Simulation summary

compound  space group  system  theory  remark  principal ¹⁸¹Ta HFCC (lowest in magnitude) [MHz]  intermediate-magnitude principal value of the ¹⁸¹Ta hyperfine coupling tensor [MHz]  ¹⁸¹Ta A-tensor principal component with the largest absolute value [MHz]
rutile SnO2  P42/mnm  Ta on Sn's site next to a vacancy of Sn, charge -2, spin 1/2, about C1 symmetry, nucleus: Ta with 6 O at 1.82 to 2.15 Å, part of the defect, 5.03 Å from the atom with the most spin  HSE06  transition-metal guests' couplings missed their lab check; the PAW potential made test molecules' isotropic parts too large; the isotropic part lacks core polarization; in a test radical the isotropic part was over 25% off the all-electron value  -0.10  0.11  -0.13
HfZrO4 (HZO)  Pc  (F(O)–Ta(Hf)) defect complex, polar orthorhombic phase, Hf and Zr in alternate (001) planes, charge -1, spin 1/2, on the O site with 2 Hf and 2 Zr at a mean 2.19 Å, about C1 symmetry, nucleus: Ta with 6 O at 1.99 to 2.42 Å and 1 Zr at 2.91 Å, part of the defect and with the most spin  HSE06  transition-metal guests' couplings missed their lab check; this charge is never the stable one; much of the isotropic part may be the PAW potential's error; the PAW potential made test molecules' isotropic parts too large; the orbital term is left out, and may be large; the isotropic part lacks core polarization; in a test radical the isotropic part was over 25% off the all-electron value  -62.5  -174  -229